DFT results

With DFT-HSE06, we obtain for Al1 As4 B1 Ga2(112̄0) surface [R3m] (7.7 Å film) an avg. NN distance r_NN of 2.288 angstrom, a film thickness (nucleus to nucleus) of 6.615 angstrom and a minimum distance between any two atoms of 2.030 angstrom.
With DFT-r2SCAN, we obtain for As4 Hg1 In4 Se1(112̄0) surface [R3m] (8.6 Å film) an avg. NN distance r_NN of 2.601 angstrom, a film thickness (nucleus to nucleus) of 7.118 angstrom and a minimum distance between any two atoms of 2.532 angstrom.
With DFT-r2SCAN, we obtain for As2 Cu1 Mn2 O8(001) surface [P1̄] (18.5 Å film) an avg. NN distance r_NN of 1.760 angstrom, a film thickness (nucleus to nucleus) of 17.45 angstrom and a minimum distance between any two atoms of 1.667 angstrom.
With r²SCAN+D3(BJ), we obtain for a 2D form of I2 Pd1 Te1 [P2₁/m] (2 layers) an avg. NN distance r_NN of 2.788 angstrom, a distance between the outermost atomic planes of 16.03 angstrom and a mean interlayer d-spacing of 8.758 angstrom.
With DFT-r2SCAN, we obtain for Ba1 Pt1 Si1 Sr1(112̄0) surface [R3m] (8.5 Å film) an avg. NN distance r_NN of 2.756 angstrom, a film thickness (nucleus to nucleus) of 7.027 angstrom and a minimum distance between any two atoms of 2.358 angstrom.
With DFT-PBEsol, we obtain for a (100)-cut slab of As2 Ca1 Co4 (about 14 Å thick (on the ordered crystal's own axes), with P for the outermost As) an avg. NN distance r_NN of 2.368 angstrom, a distance between the outermost atomic planes of 13.91 angstrom and a shortest interatomic distance between a substituted site and the remainder of the film of 2.087 angstrom.
Calculations on rhombohedral perovskite LaNiO₃(112̄0) surface (5.4 Å film) with DFT-r2SCAN yield an avg. NN distance r_NN of 1.971 angstrom, a film thickness (nucleus to nucleus) of 4.709 angstrom and a minimum distance between any two atoms of 1.838 angstrom.
With DFT-PBEsol, we obtain for As1 Np1 S1(100) surface [P4/nmm] (5.7 Å film) an avg. NN distance r_NN of 2.664 angstrom, a film thickness (nucleus to nucleus) of 3.833 angstrom and a minimum distance between any two atoms of 2.629 angstrom.